the reaction MoH2* → MoH* + H* on Mo(321); rev-vdW-DF2 (remark: this method missed its lab check); E_a from the adsorbed reactant 0.19 eV
amorphous Al2O3 with 7.2 F per nm², surface Al atom (bonded to 4 O; 2.9 Å below the surface's top heavy atom; one of 2 alike); r²SCAN on r²SCAN+rVV10 geometries (remark: one small patch, and a learned potential made the glass; the surface is metastable, as it has a lower form); initial-state Bader charge of Al (no core hole) 2.48 e; atoms-in-molecules (AIM) charge on Al with the core vacancy present and its charge counted 2.95 e; peak-to-peak variation of the initial-state aluminum 2p3/2 shift among like atoms 0.19 eV
α-cristobalite SiO2(101) with 4.9 single silanols per nm², C atom (in C2H6GaO; bonded to 2 H, C and Ga) of the adsorbed product of the step O-GaEt2* + H2O → O-GaEt(OH)* + C2H6 (earlier: GaEt3 binds at O-H and loses Et as C2H6), coverage 0.61 per nm²; HSE06 ΔSCF on r²SCAN+rVV10 geometries (remark: not checked against measurements; the product may have lower forms); core-level C 1s binding-energy shift (relative to C bonded to 2 H, C and Ga in gaseous GaEt3) 0.51 eV
Pt/Pt(100), single adatom; transition-state theory on r²SCAN+rVV10 (remark: this method missed its lab check on barriers; the prefactor is assumed, and may be tenfold off); single-path rate of place exchange between adatom and surface atom at 25 °C 270000 s⁻¹; single-path rate of place exchange between adatom and surface atom at 100 °C 6.6e+06 s⁻¹; single-path rate of place exchange between adatom and surface atom at 250 °C 2.5e+08 s⁻¹; single-path rate of place exchange between adatom and surface atom at 400 °C 1.9e+09 s⁻¹